Calculated properties

crystal; system; theory; result
otherwise H-covered Si(001)-2×1; reaction Ga(CH3)3(g) → Ga(CH3)2* + CH3* (dissociative adsorption) at the two atoms of one dimer (bare Ge and bare Ge), 2.36 nm² cell; r2SCAN+rVV10; "ZPE(adsorbed state before reaction) − ZPE(separated reactants) 0.03 eV; ΔZPE of reaction (separated reactants → product) 0.08 eV"
Si(100)-(2×1) passivated with one H per dimer atom (two per dimer); etch step (*Si)2(*SiH)SiH + Br2(g) → (*Si)(*SiH)SiHBr + *SiBr (Br2 breaking the Si-Si back bond), periodic surface cell, 1.18 nm² in area; r2SCAN+rVV10; "ZPE correction to E_ads before reaction 0 eV; ΔZPE of reaction (separated reactants → product) 0.03 eV"